Computed values

[N12] orthorhombic B5N4P [Imm2]: calculated minimum vertical band gap = 0.412 eV